Calculated properties

Si: silicon with 2 Cu and 1 H added, in charge state −1, structure 34ed9f was studied in PBEsol, where its energy from the start equals -0.71 eV.
WSe2: monolayer WSe2 with 1 Au, 1 F and 2 W added, and 3 Se removed, structure fe1cbe was studied in PBEsol, where its energy from the start equals -4.59 eV.
Al2O3: the α-Al2O3(0001) surface with 2 Cl and 2 H added, structure f7db9f was studied in PBEsol, where its energy from the start equals 0.10 eV.
HfO2: polar orthorhombic HfO2 with 1 Sr and 2 H added, and 1 Hf and 1 O removed, in charge state +1, structure bf0c77 was studied in PBEsol, where its energy from the start equals -1.26 eV.
SiC: 4H-SiC with 1 C, 2 N and 1 P added, and 3 Si removed, structure e48ff2 was studied in PBEsol, where its energy from the start equals -11.81 eV.
ZrO2: monoclinic ZrO2 with 1 Nb added, and 1 O and 1 Zr removed, in charge state +1, structure ecf8d8 was studied in PBEsol, where its energy from the start equals -0.06 eV.
Within PBEsol, GaN: GaN with 2 Mg, 1 O and 2 H added, and 2 Ga and 1 N removed, in charge state −1, structure 2e3714 is found to have an energy from the start of -2.25 eV.
SiO2: α-quartz with 1 C and 2 H added, in charge state +2, structure 45d7b2 was studied in PBEsol, where its energy from the start equals -4.75 eV.
Within r²SCAN, In2O3: In2O3 with 1 Ga, 1 O and 1 H added, and 1 In removed, in charge state +1, structure 4b1d72 is found to have an energy from the start of -0.46 eV.
BN: monolayer hexagonal BN with 2 B removed, structure d6cfb2 was studied in PBEsol, where its energy from the start equals 1.44 eV.
GaAs: GaAs with 3 As removed, in charge state −1, structure 239fbc was studied in PBEsol, where its energy from the start equals -0.17 eV.
Ge: the Ge(001) surface with 1 Cl, 1 Ge, 1 S and 2 H added, structure c5af27 was studied in PBEsol, where its energy from the start equals -2.44 eV.
MgO: MgO with 1 B and 2 H added, and 1 Mg removed, in charge state +1, structure 1dfc62 was studied in PBEsol, where its energy from the start equals -1.63 eV.